Simulation summary

When monoclinic C₃H₆NSb (C2/c) (external pressure of 2 GPa) is calculated with DD-RSH-CAM, the theoretical smallest direct gap is 5.319 eV.

When In2Al3AsSb4 (Cm) (on the lattice of Ga2Al3AsSb4) is calculated with DFT (PBEsol), the theoretical smallest direct gap is 0.822 eV.